First-principles data

r²SCAN gives Ba2BiO6Y in R-3, rhombohedral a closest Bi–O contact distance of 2.10 Å, a closest Y–O contact distance of 2.23 Å and a closest Ba–O contact distance of 2.78 Å.

r²SCAN gives AlAu5Zn2 in Pbam, orthorhombic a volume of 16 Å^3/atom.

r²SCAN predicts that Ag3Mg2Sc2 in R-3m, rhombohedral has an enthalpy of formation of -0.2 eV per atom.

r2SCAN+rVV10 predicts that Br10NiSc6 in P-1, triclinic has an elastic modulus c24 of -2.6 GPa, an elastic modulus c25 of -1.3 GPa, an elastic modulus c26 of -6.3 GPa, an elastic modulus c34 of -6.8 GPa, an elastic modulus c35 of -4.4 GPa and an elastic modulus c36 of -0.8 GPa.

r2SCAN+rVV10 shifted to the HSE06 gap gives BBiSe4Sr in C2/m, monoclinic a calculated optical absorption onset relative to E_g of 0.54 eV, a direct absorption edge (α = 10 μm⁻¹) of 2.56 eV, a coefficient of direct absorption for 589 nm light of 0.039 per μm and a maximum theoretical PV efficiency for a 0.5-micrometer-thick absorber (direct absorption only) of 12.7 %.

r²SCAN gives AlDy3NiS7 in P6_3, hexagonal (remark: 4f levels left out; 4f moments left out) a dE_g/dP of -25.9 meV/GPa, a calculated slope of E_g versus the natural logarithm of volume of 1.80 eV, a calculated hydrostatic deformation potential of the lowest direct gap (dE/d ln V) of 1.41 eV, a log-log slope of magnetic moment versus volume of 0.11 and a bulk modulus of 69.7 GPa.

r²SCAN predicts that Zr4ZnSb in P4/mcc has a magnitude of C_Q(Zn) of 7.77 MHz, a highest ν_NQR(Zn) of 2.33 MHz, an EFG tensor eigenvalue V_zz for Sb of 26.9 ×10²¹ V/m², a Sb quadrupolar asymmetry parameter η_Q of 0.00, a magnitude of C_Q(Sb) of 354 MHz and a highest ν_NQR(Sb) of 106 MHz.

r²SCAN predicts that AgCa2Pd3 in P6_3/mmc, hexagonal has a CIELAB lightness L* of 77, an a* value of 0.00, a CIELAB yellow-blue coordinate b* of -2 and a CIELAB chroma of 2.

r²SCAN predicts that As2Zr3 in Pnma, orthorhombic has a real part of the dielectric function at 633 nm of 1.6 and an absorptive part ε_2 of the complex permittivity for 633 nm light of 18.

r²SCAN predicts that La2Pd4SnZn3 in P-4m2, tetragonal has a CIELAB lightness L* of 81, an a* value of 1, a CIELAB yellow-blue coordinate b* of 13 and a CIELAB chroma of 14.

HSE06 predicts that AlBaS4Sb in P2_1/m, monoclinic has a calculated E_g (direct) of 3.10 eV, a calculated energy gap including spin-orbit interaction of 3.03 eV and a calculated min. direct gap (incl. SOC) of 3.05 eV.

r2SCAN+U predicts that Br6CeRb3 in P2_1/c, monoclinic has a mean Bader charge on rubidium atoms of 0.86 e, a mean Bader charge on cerium atoms of 2.00 e and a mean Bader charge on bromine atoms of -0.77 e.